Simulation summary

A zinc divacancy (V_Zn–V_Zn) in InGaZnO₄ (P2/m) (Ga and Zn ordered in rows, charge -1, spin 1/2, about C1 symmetry, nucleus: In with 6 O at 2.08 to 2.27 Å, 4.67 Å from the atom with the most spin) was studied in HSE06 hybrid DFT (remark: the isotropic part lacks core polarization), where its Fermi contact hyperfine parameter a of ¹¹⁵In equals -1.35 MHz and its b(¹¹⁵In) (A∥ = a + 2b) equals 0.54 MHz. Within DD-PBE0 on HSE06 geometries, interstitial F next to interstitial H in bixbyite In2O3 (Ia-3) (charge +1, spin 1/2, about C1 symmetry, nucleus: In with 6 O at 2.08 to 2.27 Å, 2.27 Å from the atom with the most spin) (remark: the defect's images may have set the spin's place; the isotropic part lacks core polarization) is found to have a Fermi contact hyperfine parameter a of ¹¹⁵In of -174 MHz and a b(¹¹⁵In) (A∥ = a + 2b) of -5.46 MHz. Interstitial P in zinc-blende InP (F-43m) (charge +2, spin 1/2, about C3v symmetry, nucleus: In with 4 P at 2.55 to 2.57 Å, 5.76 Å from the atom with the most spin) was studied in PBEsol on HSE06 geometries (remark: this charge is never the stable one; the isotropic part lacks core polarization), where its Fermi contact hyperfine parameter a of ¹¹⁵In equals 37.3 MHz and its b(¹¹⁵In) (A∥ = a + 2b) equals 6.18 MHz. In on Si's site next to interstitial O in diamond cubic Si (Fd-3m) (charge 0, spin 1/2, about Cs symmetry, nucleus: In with 4 Si at 2.51 to 2.65 Å, part of the defect, 2.65 Å from the atom with the most spin) was studied in r²SCAN on HSE06 geometries (remark: the isotropic part lacks core polarization; in a test radical the isotropic part was over 25% off the all-electron value), where its Fermi contact hyperfine parameter a of ¹¹⁵In equals -164 MHz and its b(¹¹⁵In) (A∥ = a + 2b) equals 85.6 MHz.